First-principles data

We ran PBE on TaNb2N3 (No. 187) (remark: doubtful) and found that its density of states within about 0.2 eV of the Fermi energy is 0.085 states/eV per atom.